DFT results

According to r²SCAN, Mg6Sr2Si3 (space group P-62m) has an absorption cross section per unit volume of a small sphere in water from 400 to 700 nm of 12 μm²/μm³ and an absorption cross section per unit volume of a small sphere in water from 700 to 1350 nm of 4.5 μm²/μm³.
According to r²SCAN, Hf3Au2Al (space group Fd-3m) has an absorption cross section per unit volume of a small sphere in water from 400 to 700 nm of 19 μm²/μm³ and an absorption cross section per unit volume of a small sphere in water from 700 to 1350 nm of 5.0 μm²/μm³.
According to r²SCAN, GaCuCo2Sc4 (space group R-3m) has an absorption cross section per unit volume of a small sphere in water from 400 to 700 nm of 17 μm²/μm³ and an absorption cross section per unit volume of a small sphere in water from 700 to 1350 nm of 8.6 μm²/μm³.
According to r²SCAN, SnGa3Ba (space group I4mm) has an absorption cross section per unit volume of a small sphere in water from 400 to 700 nm of 11 μm²/μm³ and an absorption cross section per unit volume of a small sphere in water from 700 to 1350 nm of 4.3 μm²/μm³.